Calculated properties

monoclinic zirconia (P2_1/c, no. 14), hafnium-on-zirconium substitution adjacent to a calcium-on-zirconium substitution, charge -2, atom: Hf with 7 O at 2.07 to 2.23 Å, part of the defect by HSE06 ΔSCF on r²SCAN geometries (remark: such values missed their lab check, which had only other elements; the frozen core may make Hf's shifts 10 to 20% too large) -> core-level Hf 4f binding-energy shift (relative to Hf on Zr's site at charge 0) -0.35 eV
HfO2/SiO2 on Si0.75Ge0.25(001) strained to Si, Hf atom (bonded to 6 O at 1.98 to 2.35 Å; 3.7 Å into the amorphous HfO2 from the SiO2/HfO2 interface nearest the channel's lower face) in a stack by HSE06 ΔSCF (remark: atoms' shifts narrowly missed their lab check; one small model of the interface; the alloy is an ordered stand-in; a final state kept from drawing electrons into an empty level; the frozen core made Hf's shifts 21% too large in test molecules) -> core-level Hf 4f binding-energy shift (relative to the mean line inside the amorphous HfO2) -0.23 eV
monoclinic HfO2(001) on amorphous SiO2, Hf atom (bonded to 5 O at 1.90 to 2.19 Å; 2.1 Å from the defect's centre; 1.7 Å into the monoclinic HfO2 from the interface) at an O vacancy (charge 0; 3.5 Å into the monoclinic HfO2 from the interface) in a stack by HSE06 ΔSCF (remark: atoms' shifts narrowly missed their lab check; one small model of the interface; the frozen core made Hf's shifts 21% too large in test molecules) -> core-level Hf 4f binding-energy shift (relative to the same atom without the defect) -0.81 eV
o-Hf0.5Zr0.5O2(100) on a-SiO2, Hf atom (bonded to 7 O at 2.05 to 2.60 Å and 1 Cl at 2.52 Å; bonded to the added Cl; 0.8 Å into the orthorhombic Hf0.5Zr0.5O2 from the interface) at an O vacancy with added Cl (charge -1; 0.6 Å into the orthorhombic Hf0.5Zr0.5O2 from the interface) in a stack by r²SCAN ΔSCF on HSE06 geometries (remark: atoms' shifts narrowly missed their lab check; one small model of the interface; the alloy is an ordered stand-in; the frozen core made Hf's shifts 21% too large in test molecules) -> core-level Hf 4f binding-energy shift (relative to the mean line inside the orthorhombic Hf0.5Zr0.5O2 without the defect) -0.14 eV
monoclinic HfO2 (P21/c), F on O's site next to Sr on Hf's site, charge -1, on the O site with 3 Hf at 2.04 to 2.14 Å, atom: Hf with 6 O at 2.04 to 2.22 Å and 1 F at 2.07 Å, 2.1 Å from the defect by PBEsol ΔSCF on r²SCAN geometries (remark: such values missed their lab check, which had only other elements; the frozen core may make Hf's shifts 10 to 20% too large) -> core-level Hf 4f binding-energy shift (relative to the perfect crystal) 0.10 eV
a-HfO2-coated WS2 monolayer, Hf atom (bonded to 7 O at 2.01 to 2.39 Å; 2.9 Å from the defect's centre; 2.5 Å into the amorphous HfO2 from the interface) at interstitial H (charge +1; 0.5 Å into the amorphous HfO2 from the interface) in a stack by r²SCAN ΔSCF on HSE06+D3(BJ) geometries (remark: atoms' shifts narrowly missed their lab check; one small model of the interface; the frozen core made Hf's shifts 21% too large in test molecules) -> core-level Hf 4f binding-energy shift (relative to the mean line inside the amorphous HfO2 without the defect) 0.44 eV
bixbyite yttrium oxide, hafnium-on-yttrium substitution adjacent to an aluminum-on-yttrium substitution, charge +1, on the Y site with 6 O at 2.25 to 2.33 Å and the Y site with 6 O at 2.28 Å, atom: Hf with 6 O at 2.02 to 2.19 Å, part of the defect by PBEsol ΔSCF on r²SCAN geometries (remark: such values missed their lab check, which had only other elements; the frozen core may make Hf's shifts 10 to 20% too large) -> core-level Hf 4f binding-energy shift (relative to Hf on Y's site at charge +1) -0.46 eV
HfO2 on In3GaZn2O8 (both amorphous), Hf atom (bonded to 6 O at 2.00 to 2.27 Å; 3.1 Å from the defect's centre; 4.4 Å into the amorphous HfO2 from the interface) at an O vacancy (charge +2; 5.5 Å into the amorphous HfO2 from the interface) in a stack by HSE06 ΔSCF (remark: atoms' shifts narrowly missed their lab check; one small model of the interface; includes a wider rearrangement of the stack; atoms move off their sites; the frozen core made Hf's shifts 21% too large in test molecules; not converged with the cell's size) -> core-level Hf 4f binding-energy shift (relative to the mean line inside the amorphous HfO2 without the defect) 0.49 eV